DFT results

Within r2SCAN, orthorhombic Mg2CdHgTe4 (Amm2) is found to have a lattice constant a of 4.622 Å, a lattice constant b of 9.239 Å and a lattice constant c of 12.95 Å.
Pt replacing Ir (next to 12 Ir) in cubic CrIr7 (Fm-3m) (1/28 substitution) was studied in PBEsol, where its lattice constant a equals 7.619 Å, its mean distance from the doped site to its 12 nearest neighbours equals 2.713 Å and its change in volume per atom equals 0.209 %.
Within r2SCAN, Ge3Ga2Si31 (Fmm2) (far pair) is found to have a lattice constant a of 9.398 Å, a lattice constant b of 11.62 Å, a lattice constant c of 28.53 Å and a shortest distance between the two Ga atoms of 3.865 Å.
KBa2BiO5 (Immm) was studied in HSE06, where its lattice constant a equals 4.271 Å, its lattice constant b equals 6.482 Å, its lattice constant c equals 12.14 Å, its density equals 5.956 g/cm³, its mean distance to the nearest neighbour equals 2.329 Å and its mean distance from K to its 10 nearest neighbours equals 3.214 Å.